hydroxylated monoclinic HfO2(-111), with 2.3 terminal OH and 2.3 bridging OH per nm², band of the antisymmetric Hf-O stretch of O bonded to three Hf and Ru (mixed with the Hf-O stretch of O bonded to two Hf and Ru; the lower in wavenumber of 2 such; 2 modes per cell) at the reacting site after the step O-H* + RuCp2 → O-Ru(C5H5)* + CpH, 1.3 nm² cell
functional: PBEsol
remark: not checked against measurements; the product may have lower forms
surface-normal component of the infrared intensity per cell: 22 km/mol

SiO$_2$(101) (α-cristobalite, 4.9 single silanols/nm²), band of the torsion of OH bonded to Si (one mode per cell) at the reacting site after the step O-Ru(C5H5)* + H2O + H2O → O-Ru(OH)* + CpH + H2O (earlier: RuCp2 binds at O-H and loses Cp as CpH), 1.6 nm² surface cell
functional: PBEsol
remark: not checked against measurements; the product may have lower forms
surface-normal component of the infrared intensity per cell: 1.6 km/mol